r2SCAN gives V₄SiC₃ [P6₃/mmc, No. 194] a CIELAB lightness L* of 75, a CIELAB a* (+ red, − green) of 1, a CIE b* of 0.00 and a CIELAB chroma C* of 1.
r2SCAN predicts that C15 Laves phase CeMg₂ [Fd-3m, No. 227] has a CIELAB lightness L* of 82, a CIELAB a* (+ red, − green) of 3, a CIE b* of 7 and a CIELAB chroma C* of 7.
r2SCAN gives Pt9InAl2 [P4/mmm] a CIELAB lightness L* of 84, a CIELAB a* (+ red, − green) of -2, a CIE b* of -2 and a CIELAB chroma C* of 3.
r2SCAN predicts that Ca₂NiSn₃ [Fmmm, No. 69] has a CIELAB lightness L* of 73, a CIELAB a* (+ red, − green) of 4, a CIE b* of 0.00 and a CIELAB chroma C* of 4.
r2SCAN gives Co₅Zn [P-62m, No. 189] a CIELAB lightness L* of 85, a CIELAB a* (+ red, − green) of 0.00, a CIE b* of 4 and a CIELAB chroma C* of 4.
r2SCAN gives Mg₂Ni₂Sn [C2/c, No. 15] a CIELAB lightness L* of 80, a CIELAB a* (+ red, − green) of 2, a CIE b* of 3 and a CIELAB chroma C* of 3.
r2SCAN predicts that Mg₈Au₂Sn [Cm, No. 8] has a CIELAB lightness L* of 88, a CIELAB a* (+ red, − green) of -1, a CIE b* of 1 and a CIELAB chroma C* of 1.
r2SCAN gives LaCuGa [P6₃/mmc, No. 194] a CIELAB lightness L* of 71, a CIELAB a* (+ red, − green) of 6, a CIE b* of 1 and a CIELAB chroma C* of 6.
r2SCAN gives Ti₂Ru₄Ga₃ [P-3m1, No. 164] a CIELAB lightness L* of 81, a CIELAB a* (+ red, − green) of -1, a CIE b* of 3 and a CIELAB chroma C* of 3.
r2SCAN predicts that CaScPd₂ [P4/mmm, No. 123] has a CIELAB lightness L* of 78, a CIELAB a* (+ red, − green) of 7, a CIE b* of 13 and a CIELAB chroma C* of 14.
r2SCAN gives LaScZn₂Al₂ [P-3m1, No. 164] a CIELAB lightness L* of 77, a CIELAB a* (+ red, − green) of -1, a CIE b* of 4 and a CIELAB chroma C* of 4.
r2SCAN predicts that ZrPd₈Sn₂ [C2/m, No. 12] has a CIELAB lightness L* of 79, a CIELAB a* (+ red, − green) of -2, a CIE b* of 2 and a CIELAB chroma C* of 2.
r2SCAN predicts that NbPd₂Au₂ [C2/m, No. 12] has a CIELAB lightness L* of 79, a CIELAB a* (+ red, − green) of 4, a CIE b* of -3 and a CIELAB chroma C* of 5.
r2SCAN gives CaCuSn₂ [Immm, No. 71] a CIELAB lightness L* of 79, a CIELAB a* (+ red, − green) of 2, a CIE b* of 1 and a CIELAB chroma C* of 2.
r2SCAN gives LuNiAl₄ [Cmcm, No. 63] a CIELAB lightness L* of 81, a CIELAB a* (+ red, − green) of -1, a CIE b* of -1 and a CIELAB chroma C* of 1.
r2SCAN predicts that HfZr₂Cu₄Si₄ [Immm, No. 71] has a CIELAB lightness L* of 76, a CIELAB a* (+ red, − green) of -1, a CIE b* of -2 and a CIELAB chroma C* of 2.